cubic Co3MnTi4 (Im-3m, no. 229) by DFT (r2SCAN) -> largest atomic magnetic moment 1.27 μB, saturation magnetization 0.22 T, unsigned degree of spin polarisation at E_F 62 %, energetic preference for ferromagnetism over the lowest-lying alternative ordering 40 meV per magnetic atom